Computed values

Calculations on dissolved Pt in TiB2 (P6/mmm) (rich limits set by the pure elements or spontaneous vacancies, ignoring other compounds) with DFT (r2SCAN) (remark: not checked against measurements; may not be converged with the cell's size; this route is in doubt) yield an activation energy for interstitial diffusion at equilibrium under Ti-rich conditions, referenced to the most stable site of 8.25 eV and an activation energy for interstitial diffusion at equilibrium under B-rich conditions, referenced to the most stable site of 9.30 eV.
Calculations on dissolved Os in WN (Pm-3m) (rich limits set by the pure elements or spontaneous vacancies, ignoring other compounds) with RPBE on r2SCAN geometries (remark: not checked against measurements; a lower, disordered structure isn't counted; a lower resting form isn't counted; this route is in doubt) yield an activation energy for interstitial diffusion at equilibrium under W-rich conditions, referenced to the most stable site of 5.72 eV and an activation energy for interstitial diffusion at equilibrium under N-rich conditions, referenced to the most stable site of 6.20 eV.
Calculations on Sb impurity in Ta2C (P-3m1, no. 164) (chemical-potential range limited by precipitation of the pure elements or by vacancies forming spontaneously, without other compounds as competing phases) with RPBE on r2SCAN geometries (remark: not checked against measurements) yield an activation energy for interstitial diffusion at equilibrium under Ta-rich conditions, referenced to the most stable site of 7.47 eV and an activation energy for interstitial diffusion at equilibrium under C-rich conditions, referenced to the most stable site of 8.46 eV.
Calculations on Ga impurity in MoP (P-6m2, no. 187) (chemical-potential range limited by precipitation of the pure elements or by vacancies forming spontaneously, without other compounds as competing phases) with DFT (r2SCAN) (remark: not checked against measurements) yield an activation energy for interstitial diffusion at equilibrium under Mo-rich conditions, referenced to the most stable site of 6.20 eV and an activation energy for interstitial diffusion at equilibrium under P-rich conditions, referenced to the most stable site of 4.79 eV.
Calculations on dissolved Re in ZrN (Fm-3m) (rich limits set by the pure elements or spontaneous vacancies, ignoring other compounds) with DFT (r2SCAN) (remark: not checked against measurements) yield an activation energy for interstitial diffusion at equilibrium under Zr-rich conditions, referenced to the most stable site of 6.65 eV and an activation energy for interstitial diffusion at equilibrium under N-rich conditions, referenced to the most stable site of 8.87 eV.
Calculations on V impurity in TiSi (Pnma, no. 62) (chemical-potential range limited by precipitation of the pure elements or by vacancies forming spontaneously, without other compounds as competing phases) with optB86b-vdW on r2SCAN geometries (remark: not checked against measurements) yield an activation energy for interstitial diffusion at equilibrium under Ti-rich conditions, referenced to the most stable site of 3.94 eV and an activation energy for interstitial diffusion at equilibrium under Si-rich conditions, referenced to the most stable site of 5.49 eV.
Calculations on V impurity in Mo2C (Pbcn, no. 60) (chemical-potential range limited by precipitation of the pure elements or by vacancies forming spontaneously, without other compounds as competing phases) with optB86b-vdW on r2SCAN geometries (remark: not checked against measurements) yield an activation energy for interstitial diffusion at equilibrium under Mo-rich conditions, referenced to the most stable site of 5.50 eV and an activation energy for interstitial diffusion at equilibrium under C-rich conditions, referenced to the most stable site of 5.78 eV.
With RPBE on r2SCAN geometries, we obtain for Fe impurity in Zr (P6_3/mmc, no. 194) (remark: the same calculation in r2SCAN missed its lab check) an activation energy for interstitial diffusion at equilibrium, referenced to the most stable site of 0.43 eV.
Calculations on Os impurity in VN (P-6m2, no. 187) (chemical-potential range limited by precipitation of the pure elements or by vacancies forming spontaneously, without other compounds as competing phases) with RPBE on r2SCAN geometries (remark: not checked against measurements) yield an activation energy for interstitial diffusion at equilibrium under V-rich conditions, referenced to the most stable site of 10.05 eV and an activation energy for interstitial diffusion at equilibrium under N-rich conditions, referenced to the most stable site of 12.00 eV.